When CdZnI3Br in P1 is calculated with rVV10, the volume is 38 Å³ per atom.
We ran SG4 on the Ag-Zn compound Ag6Zn in C2/m and found that its volume is 16 Å³ per atom.